Calculated properties

formula & system & theory & remark & Gibbs energy barrier at 25 °C (largest rise from the reactants or any minimum reached first) [kJ/mol] \\
\hline
Si-H bond oxidation by H$_2$O$_2$ together with HF in water, with the Si(SiH$_3$)$_2$(OH)-H cluster representing silicon & 3 extra explicit water molecules, etchant 1 M with components pre-complexed, non-lowest alternative, multi-step oxidation & ωB97M-V/C-PCM//B3LYP-D4 & this method missed its lab check & 120.8 \\